Within r2SCAN+D3(BJ), α-ScHO2 (space group Pnma) is found to have an energy relative to the R-3m structure of -66.39 meV/atom. Within DFT-r2SCAN, CaGa2 (space group P6/mmm) (started as P6/mmm) (remark: doubtful: it includes the strain energy of another functional's geometry) is found to have an energy relative to the R-3m structure of -139.8 meV/atom.